Q: What does r²SCAN molecular dynamics give for the In recoil in In1 P1 [F$\bar{4}$3m] (bonded to 4 P, 144-atom cell at 0 K, kicked about 3° off [111], 3° from pointing at a bonded neighbour, on a line that passes 0.1 Å from the P atom 2.5 Å ahead)?
A: The largest single-atom E$_{kin}$ excluding the struck atom, following a recoil of 6.91 eV is 3.1 eV, the largest single-atom E$_{kin}$ excluding the struck atom, following a recoil of 8.29 eV is 3.9 eV, the largest single-atom E$_{kin}$ excluding the struck atom, following a recoil of 9.95 eV is 4.8 eV, the largest single-atom E$_{kin}$ excluding the struck atom, following a recoil of 10.9 eV is 5.3 eV and the largest single-atom E$_{kin}$ excluding the struck atom, following a recoil of 11.9 eV is 5.9 eV.

Q: What does r²SCAN molecular dynamics give for a recoiling N atom in Si2N2O (sinoite structure, axes c < b < a, bonded to 3 Si, 200-atom cell at 0 K, kicked about 3° off [001], 63° from pointing at a bonded neighbour, on a line that passes 0.2 Å from the N atom 4.8 Å ahead)?
A: The largest single-atom E$_{kin}$ excluding the struck atom, following a recoil of 35.7 eV is 11.6 eV, the largest single-atom E$_{kin}$ excluding the struck atom, following a recoil of 42.8 eV is 16.1 eV, the largest single-atom E$_{kin}$ excluding the struck atom, following a recoil of 51.4 eV is 21.7 eV, the largest single-atom E$_{kin}$ excluding the struck atom, following a recoil of 56.3 eV is 24.9 eV and the largest single-atom E$_{kin}$ excluding the struck atom, following a recoil of 61.6 eV is 28.3 eV.

Task: estimate the r²SCAN molecular dynamics result for the Ga recoil in Ga1 N1 [P6$_3$mc] (wurtzite structure, bonded to 4 N, 192-atom cell at 0 K, kicked about 3° off [10-10], 59° from pointing at a bonded neighbour, on a line that passes 0.6 Å from the N atom 3.7 Å ahead).
Answer: largest single-atom E$_{kin}$ excluding the struck atom, following a recoil of 35.7 eV 4.9 eV, largest single-atom E$_{kin}$ excluding the struck atom, following a recoil of 42.8 eV 5.5 eV, largest single-atom E$_{kin}$ excluding the struck atom, following a recoil of 46.9 eV 6.4 eV and largest single-atom E$_{kin}$ excluding the struck atom, following a recoil of 51.4 eV 7.6 eV

Task: estimate the r²SCAN molecular dynamics result for the Sb recoil in Sb2 Te3 (tetradymite structure, bonded to 6 Te, 140-atom cell at 0 K, at r2SCAN+rVV10's lattice, kicked about 3° off [0001], 53° from pointing at a bonded neighbour, on a line that passes 2.2 Å from the Te atom 4.8 Å ahead).
Answer: largest single-atom E$_{kin}$ excluding the struck atom, following a recoil of 4 eV 0.7 eV, largest single-atom E$_{kin}$ excluding the struck atom, following a recoil of 4.38 eV 0.7 eV, largest single-atom E$_{kin}$ excluding the struck atom, following a recoil of 4.8 eV 0.7 eV, largest single-atom E$_{kin}$ excluding the struck atom, following a recoil of 5.76 eV 0.7 eV and largest single-atom E$_{kin}$ excluding the struck atom, following a recoil of 6.91 eV 0.7 eV

Q: What does r²SCAN molecular dynamics give for the W recoil in Se2 W1 (2H polytype, bonded to 6 Se, 150-atom cell at 0 K, at r2SCAN+rVV10's lattice, kicked along [0.69 0.31 -1 -0.51], 31° from pointing at a bonded neighbour, on a line that passes 1.3 Å from the Se atom 2.2 Å ahead)?
A: The largest single-atom E$_{kin}$ excluding the struck atom, following a recoil of 6.91 eV is 1.9 eV, the largest single-atom E$_{kin}$ excluding the struck atom, following a recoil of 11.9 eV is 3.6 eV, the largest single-atom E$_{kin}$ excluding the struck atom, following a recoil of 14.3 eV is 4.4 eV, the largest single-atom E$_{kin}$ excluding the struck atom, following a recoil of 17.2 eV is 5.4 eV, the largest single-atom E$_{kin}$ excluding the struck atom, following a recoil of 20.6 eV is 6.6 eV and the largest single-atom E$_{kin}$ excluding the struck atom, following a recoil of 24.8 eV is 8.1 eV.

Q: What does r²SCAN molecular dynamics give for the As recoil in Al1 As1 [F$\bar{4}$3m] (bonded to 4 Al, 144-atom cell at 0 K, kicked along [0.75 0.4 1], 54° from pointing at a bonded neighbour, on a line that passes 1.4 Å from the As atom 3.8 Å ahead)?
A: The largest single-atom E$_{kin}$ excluding the struck atom, following a recoil of 6.91 eV is 2.2 eV, the largest single-atom E$_{kin}$ excluding the struck atom, following a recoil of 8.29 eV is 2.2 eV, the largest single-atom E$_{kin}$ excluding the struck atom, following a recoil of 9.95 eV is 2.3 eV, the largest single-atom E$_{kin}$ excluding the struck atom, following a recoil of 11.9 eV is 1.1 eV, the largest single-atom E$_{kin}$ excluding the struck atom, following a recoil of 14.3 eV is 2.4 eV and the largest single-atom E$_{kin}$ excluding the struck atom, following a recoil of 15.7 eV is 2.0 eV.

Q: What does r²SCAN molecular dynamics give for a recoiling O atom in HfO2 (monoclinic baddeleyite structure, axes a < b < c, β = 99°, bonded to 3 Hf, 192-atom cell at 0 K, kicked about 3° off [100], 34° from pointing at a bonded neighbour, on a line that passes 1.1 Å from the O atom 2.8 Å ahead)?
A: The largest single-atom E$_{kin}$ excluding the struck atom, following a recoil of 11.9 eV is 1.6 eV, the largest single-atom E$_{kin}$ excluding the struck atom, following a recoil of 14.3 eV is 1.7 eV, the largest single-atom E$_{kin}$ excluding the struck atom, following a recoil of 17.2 eV is 1.6 eV, the largest single-atom E$_{kin}$ excluding the struck atom, following a recoil of 20.6 eV is 1.6 eV, the largest single-atom E$_{kin}$ excluding the struck atom, following a recoil of 24.8 eV is 3.3 eV and the largest single-atom E$_{kin}$ excluding the struck atom, following a recoil of 27.1 eV is 4.0 eV.

Task: estimate the r²SCAN molecular dynamics result for the In recoil in As2 Ga1 In1 (CuAu-ordered zinc blende structure, bonded to 4 As, 144-atom cell at 0 K, kicked along [-0.48 -0.73 1], 14° from pointing at a bonded neighbour, on a line that passes 0.6 Å from the As atom 2.5 Å ahead).
Answer: largest single-atom E$_{kin}$ excluding the struck atom, following a recoil of 6.91 eV 4.1 eV, largest single-atom E$_{kin}$ excluding the struck atom, following a recoil of 8.29 eV 5.0 eV, largest single-atom E$_{kin}$ excluding the struck atom, following a recoil of 9.95 eV 6.1 eV, largest single-atom E$_{kin}$ excluding the struck atom, following a recoil of 10.9 eV 6.8 eV and largest single-atom E$_{kin}$ excluding the struck atom, following a recoil of 11.9 eV 7.5 eV